Computed values

formula & space group & system & method & remark & result \\
\hline
ScTaO$_{4}$ (scandium tantalum oxide) & Cmc2$_{1}$, #36 & +0.8% biaxial strain in the (100) plane & PBE & - & strain energy 0.803 meV/atom; half-trace of the in-plane stress tensor (compression negative) 1.639 GPa \\
SSeW & Cm, #8 & +2% biaxial strain in the (001) plane & GFN1-xTB (tight binding) & - & strain energy 9.472 meV/atom; half-trace of the in-plane stress tensor (compression negative) 4.128 GPa \\
GeO$_{6}$Si$_{2}$ & C2, #5 & +2.4% biaxial strain in the (001) plane & r2SCAN & - & strain energy 2.947 meV/atom; half-trace of the in-plane stress tensor (compression negative) 1.893 GPa \\
V$_{2}$TaNbO$_{8}$ (vanadium tantalum niobium oxide) & C2/m, #12 & +3% biaxial strain in the (100) plane & PET-OMat-S (machine-learned potential) & - & strain energy 17.26 meV/atom; half-trace of the in-plane stress tensor (compression negative) 8.118 GPa \\
Hg$_{2}$SeTe & R3m, #160 & -2% uniaxial strain along [0001] & PBE+D3 & - & strain energy 1.795 meV/atom; uniaxial tensile stress (negative in compression) -0.844 GPa \\
KLaTi$_{2}$O$_{6}$ (potassium lanthanum titanium oxide) & P4/mmm, #123 & -2% biaxial strain in the (001) plane & PET-OMAD-S (machine-learned potential) & - & strain energy 7.793 meV/atom; half-trace of the in-plane stress tensor (compression negative) -6.962 GPa \\
Ni$_{2}$Cu$_{3}$Al intermetallic & Pm, #6 & +2.4% biaxial strain in the (001) plane, other dimensions held & EAM (force field) & - & strain energy 8.722 meV/atom; half-trace of the in-plane stress tensor (compression negative) 4.493 GPa \\
CN$_{3}$V$_{4}$ & P3m1, #156 & -0.75% uniaxial strain along [11-20] & MACE-MPA-0 (machine-learned potential) & doubtful: it relaxed to a cell whose proportions differ from the given one's by over 8% & strain energy 0.102 meV/atom; uniaxial tensile stress (negative in compression) -0.426 GPa \\
ZnCd$_{3}$O$_{4}$ (zinc cadmium oxide) & P-43m, #215 & +2.25% uniaxial strain along [001], other dimensions held & PBEsol+D3 & - & strain energy 3.098 meV/atom; uniaxial tensile stress (negative in compression) 2.902 GPa \\
Cd$_{3}$Se$_{2}$Te$_{4}$Zn$_{3}$ & P3m1, #156 & +3% uniaxial strain along [1-100], other dimensions held & SevenNet-0 (machine-learned potential) & - & strain energy 4.947 meV/atom; uniaxial tensile stress (negative in compression) 1.655 GPa \\
CHfMo$_{2}$N$_{3}$Ti & P3m1, #156 & +1.2% uniaxial strain along [1-100] & PET-OMAD-S (machine-learned potential) & - & strain energy 1.780 meV/atom; uniaxial tensile stress (negative in compression) 4.639 GPa \\
hcp Ir & P63/mmc & -2% biaxial strain in the (0001) plane & PBE & doubtful & strain energy 22.29 meV/atom \\